compound  symmetry  functional  result
Mg5Te4Se  P3m1  HSE06  calculated direct gap Eg^dir 2.71 eV; calculated band gap with SOC 2.42 eV; calculated minimum vertical band gap in the presence of SOC 2.42 eV
Ca₄NiCo₃Si₈O₂₄  P1  r²SCAN+U  2p orbital population per O atom (occupied states) 5.2; occupied O 2p band center relative to the valence band maximum -3.88 eV